formula & system & functional & Hirshfeld net atomic charge on each magnesium [e] & minimum Hirshfeld atomic charge q(F) [e] & maximum Hirshfeld atomic charge q$_{max}$(F) [e] & Hirshfeld spin on each Mg & minimum Hirshfeld spin population on any F atom & highest fluorine atomic spin population (Hirshfeld) \\
\hline
gaseous [(MgF2)2]⁺ & doublet, cation of: magnesium difluoride dimer & ωB97X-D3(BJ) & 0.93 & -0.31 & -0.12 & 0.01 & 0.00 & 0.49 \\